Simulation summary

Task: estimate the r²SCAN shifted to the HSE06 gap result for Ba2Ru3O10H (P2_12_12_1).
Answer: computed onset above band gap 0.11 eV, onset of direct absorption at 10 per μm 1.96 eV, direct absorption at 589 nm 11 per μm and efficiency of an ideal solar cell 0.5 μm thick by direct absorption 25.4 %

Task: estimate the r²SCAN+rVV10 result for Ga2Ba3Se6 (C2/c).
Answer: distance to the next valence band 0.20 eV

Q: What does r²SCAN give for Al5Ba6N (R-3c)?
A: The shear modulus is 16.7 GPa, the Young's modulus is 42.0 GPa, the Poisson ratio is 0.25, the density is 4.02 g/cm³, the hydrostatic bulk modulus is 28.5 GPa and the universal anisotropy index is 0.22.

Task: estimate the r²SCAN+rVV10 result for AlGeI (Cmcm).
Answer: band centre from the valence band top (filled shells, I 5p) -4.12 eV